Calculated properties

With hybrid DFT (HSE06), we obtain for Zr₂VCo₃ (R3̄m) a DOS near EF (about ±0.4 eV) of 0.548 states/eV per atom, a Voigt–Reuss–Hill shear modulus of 84.53 GPa, a Young's modulus (Voigt–Reuss–Hill average) of 220.5 GPa, an elastic constant C11 of 344.1 GPa, an elastic constant C12 of 83.50 GPa and an elastic constant C13 of 117.5 GPa.
With HSEsol, we obtain for Pd_Rh in SrRhAuGa₂ (Cmme) (sublattice concentration 1/6) a DOS near EF (about ±0.4 eV) of 0.327 states/eV per atom.
With HSE12, we obtain for Ti2CrRh (P4/mmm) a computed E_gap of 0.00 eV.
With rev-vdW-DF2, we obtain for neutral Va_Pt in TiPtS₃Se (Cm) (36-atom cell, chemical potentials of the pure elements) (remark: doubtful: it includes the strain energy of another functional's geometry) a formation enthalpy of 2.87 eV.